Calculated properties

manganese cluster (n = 3) on a monolayer MoSe₂ support, no chemical reaction with the support
functional: PBEsol
remark: the same calculation in r2SCAN+rVV10 missed its lab check; rests on an intact structure that is metastable against reacting with the surface
E(heaped or upright) − E(flat-lying): -0.30 eV

a-InGaZnO₄ obtained at a quenching rate of 270 K ps⁻¹, O atom (bonded to 1 In, 1 Ga and 2 Zn; 2.81 Å from the defect) at an O vacancy with one H 2.3 Å away (charge -1; as H on metal; the missing O was bonded to 2 In and 2 Zn; the metals nearest to the vacant site are Zn at 1.6 Å, In at 1.8 Å, Zn at 1.9 Å, In at 2.3 Å and Ga at 3.4 Å)
functional: r2SCAN
remark: such values missed their lab check; a learned potential made the glass; it may ionize in a larger cell; metals trap two of the electrons, and in HSE06 such forms are almost never as stable as charge +1
NQCC C_Q for ¹⁷O: 3.85 MHz
η (EFG): 0.34

protolytic elimination of CH₄ from AlH(CH₃)F + HF to form AlHF₂ in the gas phase
functional: r2SCAN-D4//ωB97X-D3(BJ)
298 K reaction enthalpy: -186.9 kJ mol⁻¹

beta-Ga₂O₃ [C2/m, No. 12], beryllium dopant on a gallium site (Be_Ga), charge 0, spin 1/2, on the Ga site with 4 O at a mean 1.84 Å, about Cs symmetry, nucleus: O with 1 Be at 1.98 Å and 2 Ga at 2.09 Å, with the most spin
functional: r2SCAN on HSE06 geometries
remark: in a test radical the isotropic part was over 25% off the all-electron value
isotropic ¹⁷O HFCC: -102 MHz
¹⁷O dipolar hyperfine coupling T (A∥ = a_iso + 2T): -124 MHz

InP(001) 2×2 surface under H coverage, reaction SiH4(g) + H* → SiH3* + H2(g) (exchange with a surface group; the molecule's H atom bonds to the surface group's H atom, and the rest of the molecule stays on the surface) at a surface P atom, each dimer carrying one hydrogen atom, supercell area 1.39 nm²
functional: transition-state theory on RPBE//r2SCAN+rVV10
remark: not checked against measurements
log10(rate/s⁻¹) per free site from the gas at 1 Torr, 400 °C: -6.6
log10(rate/s⁻¹) per free site from the gas at 1 Torr, 550 °C: -4.6
log10(rate/s⁻¹) per free site from the gas at 1 Torr, 700 °C: -3.2

the aqueous cleavage of the Sn-O bond of Sn(OH)-OSnOH (a cluster model of SnO) by OH⁻, 3 further explicit waters, etchant at 1 mol/L, hydrolysis
functional: ωB97M-V/SMD//B3LYP-D4
remark: this method missed its lab check; the change with temperature is unreliable; rough, as its top isn't a saddle; the metal has fewer neighbors than in many solids, so may react far more easily than its film; the metal may hold too few waters; ωB97M-V's barriers on metals are below measured ones; forms with a further bridge, which can be much lower, were left out
Gibbs free energy of activation ΔG‡ at 80 °C for the greatest climb from the reactants or any previously reached minimum: 30.5 kJ mol⁻¹
log10 of the pseudo-first-order Eyring rate constant per bond in s⁻¹ at 80 °C and 1 mol/L etchant: 8.4

oxygen-assisted abstraction H₂O₂* + O* → OOH* + OH* on Mo(110) precovered with 10.7 O per nm², A = 1.12 nm²
functional: harmonic transition-state theory on RPBE//rev-vdW-DF2
remark: an adsorbed state may be short-lived; the layer has a lower arrangement that the search missed; the layer rearranges into a higher form than its reference, and a lower one may exist; only an estimate, as no saddle converged
log10(kf/s⁻¹) at 200 °C, per site at unit coverages: 4.8
log10(kf/s⁻¹) at 300 °C, per site at unit coverages: 6.1
log10(kf/s⁻¹) at 400 °C, per site at unit coverages: 7.1

amorphous In-Ga-Zn oxide (In:Ga:Zn = 1:1:2), H atom (neighbours Ga at 1.69 Å (which has 3 O), Zn at 1.85 Å (3 O), Zn at 1.92 Å (3 O); nearest O at 2.55 and 2.73 Å) at an O vacancy with one H 3.4 Å away (charge 0; as H on metal; the missing O was bonded to 1 Ga and 3 Zn; the metals nearest to the vacant site are Zn at 1.8 Å, Ga at 1.8 Å, Zn at 2.9 Å, Zn at 3.4 Å and Zn at 3.4 Å)
functional: r2SCAN
remark: a learned potential made the glass; this form is never the stable one in HSE06
atomic s spin population ρs in the PAW sphere: 0.001 electrons

amorphous In2O3, In atom (neighbours O at 2.06, 2.08 and 2.14 Å; H at 1.82 Å; nearest metal In at 3.33 Å; 1.82 Å from the defect) at an O vacancy holding two H (charge 0; as two H on metals; the missing O was bonded to 3 In; nearest metals In at 2.2 Å, In at 2.3 Å, In at 2.4 Å, In at 3.2 Å and In at 3.2 Å)
functional: LAK on r2SCAN geometries
remark: such values missed their lab check, which had only other elements; a learned potential made the glass; the sign means little, as η is near 1
indium-115 quadrupolar coupling C_Q: -265 MHz
η (EFG): 0.91

nitrogen vacancy near the Si₃N₄/GaN(11̄00) interface, 1.6 Å from interface 2 on the GaN side, site with 4 Ga neighbors
functional: HSE06
remark: one site in one model; one charge is only metastable; this method missed its lab check
Fermi level position above the GaN VBM where the stable charge state changes between -1 and -2: 4.12 eV
EC − Et (-1/-2, GaN): -0.91 eV
(-1/-2) charge transition level above the VBM of amorphous Si₃N₄: 3.12 eV
trap depth below the conduction band of amorphous Si₃N₄, -1/-2 transition: 1.32 eV

splitting of adsorbed SiCl₃N(C(CH₃)(NCH₃))(CH₃) into surface-bound SiCl₃ and N,N'-dimethylacetamidinate fragments on the CoSi₂(110) face terminated by both cobalt and silicon, Me-amd: N,N'-dimethylacetamidinate
functional: RPBE//rev-vdW-DF2
remark: the saddle is mainly another motion than the bond's breaking
ETS relative to the gas-phase reactant: 2.09 eV

non-crystalline In–Ga–Zn oxide with [In]:[Ga]:[Zn] = 2:3:1, O atom (neighbours Zn at 1.88 Å (which has 4 O), In at 2.07 Å (5 O), In at 2.09 Å (6 O)), undefected host, quenched structure no. 4, broadening width 1 eV, energies corrected to reproduce the experimental peak in ZnO
functional: r2SCAN with half a core hole
remark: such values missed their lab check; a learned potential made the glass
O K-edge absorption threshold (taken at a cross-section of 0.25 Mb): 531.42 eV
normalized first moment of the O K-edge XAS spectrum over 528–548 eV: 538.69 eV
photon energy of the 1st of 4 absorption maxima at the oxygen K edge: 534.1 eV
O K-edge XAS peak position (peak 2 of 4): 537.4 eV
energy position of peak 3 of 4 in the O K-edge absorption spectrum: 540.6 eV
position of the 4th of 4 absorption peaks at the O K edge: 543.4 eV

bare TiN(100) surface, Ga atom (in C2H6Ga; bonded to 2 C, and to N and Ti of the surface) of the adsorbed product of the step GaMe3 → GaMe2* + Me*, adsorbed at an areal density of 0.86/nm²
functional: RPBE ΔSCF on r2SCAN+rVV10 geometries
remark: its lab check passed, but had no case like this; the program warned about the relaxation's electronic state; its calibration, in a metal, may not carry over; the product may have lower forms
Ga 2p3/2 BE (vs. EF, one-point calibration to experiment): 1116.20 eV

MoCl₅/Si₃H₈ thermal ALD of Mo₅Si₃ (MoCl₅ dosed first) on Si-terminated Mo₅Si₃(110), doses: 10 Pa for 2 s then 100 Pa for 10 s, with 5 s purges
functional: a mean-field microkinetic model on rev-vdW-DF2 (worse than guessing on published processes)
remark: this model missed its lab check; some by-products' volatility is assumed; no growth of Mo5Si3; that may be false, as this functional puts deposition too far uphill
net growth per cycle (GPC) of Mo at 100 °C: 0.00 atoms/nm²
net growth per cycle (GPC) of Si at 100 °C: 0.00 atoms/nm²

amorphous In-Ga-Zn oxide (In:Ga:Zn = 2:1:3), O atom (bonded to 3 In and 1 Zn; 3.63 Å from the defect) at interstitial H (charge +1; as a hydroxyl; nearest metals Ga at 2.5 Å, In at 2.5 Å, Ga at 2.8 Å, Zn at 2.9 Å and In at 2.9 Å)
functional: LAK on r2SCAN geometries
remark: such values missed their lab check; a learned potential made the glass
NQCC C_Q for ¹⁷O: 3.83 MHz

monoclinic (P21/c) HfO2 with Ce on 12.5% of the cation sites, clamped to the polar phase's (111) plane at +2% biaxial strain, in its own lowest orientation, one quasi-random Hf28Ce4O64 cell
functional: HSE06 on r2SCAN+rVV10 geometries
remark: not checked against measurements
relative energy (polar Pca2_1 film = 0): 12.5 meV per formula unit

monoclinic HfO₂, defect pair of a silicon dopant on a hafnium site and a niobium dopant on a hafnium site (Si_Hf–Nb_Hf), charge 0, spin 1/2, about C1 symmetry, nucleus: Nb with 7 O at 2.01 to 2.27 Å, part of the defect and with the most spin
functional: r2SCAN on HSE06 geometries
remark: transition-metal guests' couplings missed their lab check; the orbital term is left out, and may be large; in a test radical the isotropic part was over 25% off the all-electron value
anisotropic hyperfine constant b of ⁹³Nb (A∥ = a + 2b): -91.6 MHz

O-precovered Ru(0001) (0.25 ML, hcp sites, 2×2), C atom (bonded to 2 H and 2 C; one of 2 alike) of intact adsorbed BuOH, adsorbed at an areal density of 0.99/nm²
functional: RPBE ΔSCF on r2SCAN+rVV10 geometries
remark: not checked against measurements; the hole is probably overscreened in this small cell
core-level C 1s binding-energy shift (relative to C bonded to 2 H and 2 C in gaseous BuOH, a mean over 2 such atoms, after adding the adsorbate-free surface's work function): -0.67 eV

dehydroxylated α-quartz SiO₂(0001) with a siloxane-bridge termination, band of the rock of CH3 bonded to N (mixed with the antisymmetric N-C stretch of CH3 bonded to N; the 4th highest in wavenumber of 4 such; one mode per cell) at the reacting site after the step SiMe3(NMe2) → SiMe3* + NMe2*, simulation cell of 1.4 nm²
functional: r2SCAN+rVV10
remark: not checked against measurements; the product may have lower forms
IIR per cell (E ⊥ surface): 0.2 km/mol

subsurface N interstitial at the Ir(211) stepped surface, N adlayer at 9.6 at./nm² (7 at./cell), most weakly held atom buried at its energetically preferred site 2.15–4.3 Å down, rest of the layer still on the surface
functional: BEEF-vdW on rescaled rev-vdW-DF2 geometries
remark: the same calculation in rev-vdW-DF2 missed its lab check on pure metals; reference state: metastable, as a structure with two adatoms bonded lies lower
relative energy vs. surface N: 1.44 eV

(111) BaF₂, reaction Ba* + 2 F* + 2 CO(g) → Ba vacancy + BaF2(CO)2(g) at a top Ba atom (originally bonded to 7 F), cell area 1.48 nm²
functional: r2SCAN+rVV10
remark: not checked against measurements
total reaction energy per atom removed: 5.47 eV

bare Si₀.₅Ge₀.₅(100) slab with surface dimers buckled in a p(2 × 2) pattern, surface Si atom (bonded to Si and Ge, and to O of the adsorbate; 0.7 Å below the adsorbate-free surface's top heavy atom) beside reacted N2O (split into N2 (with no bond to the surface) and O (on Si)), adsorbed at an areal density of 0.82/nm²
functional: HSE06 ΔSCF on r2SCAN+rVV10 geometries
remark: one random arrangement of the alloy; other products may be lower; less sure, as electrons probably drifted into a level that the hole pulls down
BE(Si 2p3/2) relative to E_vac of the surface prior to adsorption (single-line experimental calibration): 105.46 eV
binding energy offset of the silicon 2p3/2 photoemission peak from the substrate's own peak: 1.24 eV

amorphous Ga-Zn oxide (Ga:Zn = 2:1), Zn atom (neighbours O at 1.87, 1.94 and 2.01 Å; H at 1.63 Å; nearest metal Ga at 3.00 Å; 1.63 Å from the defect) at interstitial H (charge -1; as H on metal; nearest metals Zn at 1.6 Å, Zn at 1.7 Å, Zn at 2.8 Å, Ga at 3.0 Å and Zn at 3.1 Å)
functional: r2SCAN ΔSCF
remark: not checked against measurements; a learned potential made the glass; usually not the lowest form at this charge; without the cell's charged background, about 0.2 eV higher per unit of positive charge
Zn 2p XPS binding energy shift vs. the mean over Zn atoms in the defect-free film: -0.30 eV

reaction H2* → 2 H* on Si-terminated PtSi(011) (axes b < a < c) precovered with 15.8 Si per nm², A = 1.58 nm²
functional: optB88-vdW//rev-vdW-DF2
remark: not checked against measurements; the surface itself rearranges; the layer rearranges into a lower form than its reference; an adsorbed state may be short-lived; the search may have missed a lower arrangement of the layer
ΔrE for separately adsorbed species: -1.46 eV

anatase (TiO₂), nickel dopant on a titanium site (Ni_Ti), charge +2, spin 1, about C2 symmetry, nucleus: O with 3 Ti at 1.92 to 1.99 Å, 2.75 Å from the atom with the most spin, mean of 2 alike
functional: HSE06
remark: a lower, rearranged state exists
smallest-magnitude principal value of the ¹⁷O hyperfine tensor: -0.54 MHz
intermediate-magnitude principal value of the ¹⁷O hyperfine tensor: -0.66 MHz
¹⁷O HFC principal value Aii (greatest in magnitude): -9.43 MHz
A_iso^core(¹⁷O): 2.36 MHz

the aqueous cleavage of the Si-Ge bond of Si(GeH3)(OH)2-GeH3 (a cluster model of SiGe) by HF with HCl, 3 further explicit waters, etchant at 1 mol/L, its parts already together, associative path
functional: ωB97M-V/C-PCM//B3LYP-D4
remark: this method missed its lab check; ωB97M-V's barriers for Ge and SiGe are far above those from measured etch rates
log10(k_Eyring/s⁻¹) per bond at 25 °C with 1 mol/L pre-associated etchant: -2.2

single Re adatom on clean GaN(101̄0), no chemical reaction with the support
functional: PBEsol
remark: the same calculation in r2SCAN+rVV10 missed its lab check; rests on an intact structure that is metastable against reacting with the surface
E_bind vs. free atom (> 0 if bound): 4.00 eV

(001)-oriented tetragonal P4mm BaTiO₃ sandwiched between SrO-terminated SrRuO₃(001) (bottom) and Pd(001) (top), with the electrodes shorted, 17 cation planes thick, ending in TiO2, cubic perovskite SrRuO3 and fcc Pd strained to fit the film, abrupt single-domain model, polarized away from the top interface, reached by spontaneous reversal from the opposite polarity, at the interface that the polarization points away from
functional: r2SCAN+rVV10
remark: not checked against measurements
distance along the interface normal from the film's last cations to the 1st electrode layer: 2.21 angstrom
corrugation of the electrode plane nearest the film: 0.00 angstrom
area-normalized Bader charge of the adjacent half-electrode: 0.71 e/nm²
mean Bader charge on the outermost oxygen atoms of the film: -1.18 e
height of the film's outermost O atom relative to its last cation plane: 0.09 angstrom

monoclinic ZrO₂, osmium dopant on a zirconium site (Os_Zr), charge +3, spin 1/2, about C1 symmetry, nucleus: Zr with 7 O at 2.04 to 2.30 Å, 3.48 Å from the atom with the most spin
functional: DD-PBE0 on HSE06 geometries
spin density integrated over the atom's Voronoi cell: 0.005 electrons

bare (110) surface of GaSb, etch step Br2(g) → 2 Br (each on 1 Ga) (Br2 breaking its Br-Br bond), in-plane cell area of 1.58 nm²
functional: HSE06-D3(BJ)//r2SCAN+rVV10
remark: not checked against measurements; its electronic state is in doubt
reaction energy from separated reactants to product: -2.82 eV

an N vacancy near the interface of Al2SiO5 on GaN(0001), 4.1 Å into the GaN from interface 1, the Ga face, (0001), of GaN against Al2SiO5, at a site bonded to 4 Ga
functional: HISS
remark: one site in one model; the same calculation in HSE06 missed its lab check
Fermi level position above the GaN VBM where the stable charge state changes between +3 and +1: 0.83 eV
Fermi level position above the GaN VBM where the stable charge state changes between +1 and 0: 3.49 eV
Fermi level position above the GaN VBM where the stable charge state changes between 0 and -1: 3.57 eV

HfSiO₄ [I4₁/amd, No. 141], iridium dopant on a silicon site (Ir_Si)
functional: HSE06
nearest-neighbor Ir-O distance (charge state -1): 1.88 angstrom
off-centre displacement of the Ir atom at charge -1: 0.06 angstrom
nearest-neighbor Ir-O distance (charge state -2): 1.95 angstrom
off-centre displacement of the Ir atom at charge -2: 0.82 angstrom
nearest-neighbor Ir-O distance (charge state -4): 1.97 angstrom
off-centre displacement of the Ir atom at charge -4: 0.84 angstrom